Computed values

Task: estimate the r2SCAN+rVV10 result for an unsupported (-111) nanosheet comprising 5 cationic layers of m-ZrO2 (P21/c) (44 Å² surface cell, 1 × (one O swapped for 2 Cl) on each of the top and bottom faces) (remark: not checked against measurements; rough).
Answer: singlet-to-triplet excitation energy 4.2 eV